POCl2F (Pnma) / r²SCAN+rVV10 / solid's zero-point energy above the free molecule's: 2 kJ/mol / entropy of sublimation at 150 K and 1 bar: 176 J/(K mol)